DFT results

PBEsol gives tantalum niobium phosphide (TaNb3P4) [C2] (-3% biaxial strain in the (010) plane) an energy relative to the unstrained cell of 36.40 meV/atom and a mean in-plane stress, positive in tension of -12.73 GPa.

PET-OMat-S (machine-learned potential) predicts that IrAl5 intermetallic [R-3c] (-1.6% biaxial strain in the (0001) plane) has an energy relative to the unstrained cell of 4.795 meV/atom and a mean in-plane stress, positive in tension of -3.180 GPa.

LAK gives rock-salt TaC [Fm-3m] (-1.5% uniaxial strain along [111]) (remark: doubtful: it includes the strain energy of another functional's geometry) an energy relative to the unstrained cell of 8.674 meV/atom.

PET-OMAD-S (machine-learned potential) predicts that ZrCuPb intermetallic [P6_3/mmc] (+2.4% biaxial strain in the (0001) plane) has an energy relative to the unstrained cell of 11.18 meV/atom and a mean in-plane stress, positive in tension of 3.639 GPa.

PET-MAD-S 1.6 (machine-learned potential) predicts that CdHgSe2 [P3m1] (-3% biaxial strain in the (11-20) plane) has an energy relative to the unstrained cell of 9.529 meV/atom and a mean in-plane stress, positive in tension of -1.667 GPa.

PBEsol gives AlAs5Ga7P3 [Cm] (-1.6% biaxial strain in the (001) plane) an energy relative to the unstrained cell of 5.520 meV/atom and a mean in-plane stress, positive in tension of -2.388 GPa.

PBE gives yttrium aluminum oxide (YAlO3) [R-3c] (-1% biaxial strain in the (0001) plane) an energy relative to the unstrained cell of 3.122 meV/atom and a mean in-plane stress, positive in tension of -4.915 GPa.

rigid-ion Morse (force field) gives magnesium zinc oxide (MgZnO2) [R-3m] (+2% biaxial strain in the (0001) plane) an energy relative to the unstrained cell of 8.127 meV/atom and a mean in-plane stress, positive in tension of 6.779 GPa.

PBE predicts that cadmium zinc telluride (CdZn4Te5) [I-4m2] (+1.5% biaxial strain in the (001) plane, other dimensions held) has an energy relative to the unstrained cell of 3.444 meV/atom and a mean in-plane stress, positive in tension of 1.283 GPa.

PBE gives AlGaInO6Sc [R3] (-1.5% uniaxial strain along [0001]) an energy relative to the unstrained cell of 1.834 meV/atom and a uniaxial stress, positive in tension of -3.339 GPa.

MEAM (force field) predicts that LiMg2 intermetallic [P6_3/mmc] (+2% uniaxial strain along [0001]) has an energy relative to the unstrained cell of 0.927 meV/atom and a uniaxial stress, positive in tension of 0.649 GPa.

PET-OMAD-S (machine-learned potential) gives MgCd4Se2Te3 [I-4m2] (-0.75% uniaxial strain along [110]) an energy relative to the unstrained cell of 0.125 meV/atom and a uniaxial stress, positive in tension of -0.175 GPa.

SevenNet-0 (machine-learned potential) predicts that Br3Cl3Cs2Ge2 [Cm] (+1.2% biaxial strain in the (001) plane) has an energy relative to the unstrained cell of 0.478 meV/atom and a mean in-plane stress, positive in tension of 0.169 GPa.

PET-OMAD-S (machine-learned potential) predicts that 39R-SiC [R3m] (+3% biaxial strain in the (0001) plane) has an energy relative to the unstrained cell of 31.05 meV/atom and a mean in-plane stress, positive in tension of 15.14 GPa.

PBEsol predicts that NaMg14Nb intermetallic [P-6m2] (-1.5% biaxial strain in the (11-20) plane) (remark: doubtful) has an energy relative to the unstrained cell of 0.759 meV/atom.

PBE+D3(BJ) predicts that tungsten rhenium sulfide (WReS4) [Cm] (+3% biaxial strain in the (100) plane, other dimensions held) has an energy relative to the unstrained cell of 18.53 meV/atom and a mean in-plane stress, positive in tension of 5.167 GPa.

rev-vdW-DF2 predicts that As3PPb6 [R-3m] (+1.5% biaxial strain in the (0001) plane, other dimensions held) has an energy relative to the unstrained cell of 3.647 meV/atom and a mean in-plane stress, positive in tension of 1.081 GPa.

PW91 predicts that lithium tin fluoride (Li2SnF6) [P-31m] (+1% uniaxial strain along [11-20], other dimensions held) has an energy relative to the unstrained cell of 0.378 meV/atom and a uniaxial stress, positive in tension of 0.938 GPa.

LDA gives KNa3Ga6 [I4mm] (+3% biaxial strain in the (001) plane) (remark: doubtful) an energy relative to the unstrained cell of 12.34 meV/atom.

MACE-MPA-0+D3(BJ) (machine-learned potential) gives tungsten molybdenum sulfide (WMo3S8) [Pmm2] (+1.5% biaxial strain in the (010) plane) an energy relative to the unstrained cell of 8.469 meV/atom and a mean in-plane stress, positive in tension of 4.899 GPa.

PBEsol gives In6P3As2Sb [P-4m2] (-2.4% uniaxial strain along [110]) an energy relative to the unstrained cell of 2.330 meV/atom and a uniaxial stress, positive in tension of -1.109 GPa.

SevenNet-0 (machine-learned potential) predicts that potassium magnesium hydride (K2MgH4) [I4/mmm] (+3.6% biaxial strain in the (001) plane, other dimensions held) has an energy relative to the unstrained cell of 8.741 meV/atom and a mean in-plane stress, positive in tension of 2.146 GPa.

Stillinger-Weber (force field) predicts that Cd5HgSe3Te3 [Cm] (+0.5% uniaxial strain along [100]) has an energy relative to the unstrained cell of 0.142 meV/atom and a uniaxial stress, positive in tension of 0.303 GPa.

PBE gives scheelite-type AgO4Tc [I4_1/a] (+3% uniaxial strain along [001]) an energy relative to the unstrained cell of 0.298 meV/atom and a uniaxial stress, positive in tension of 0.205 GPa.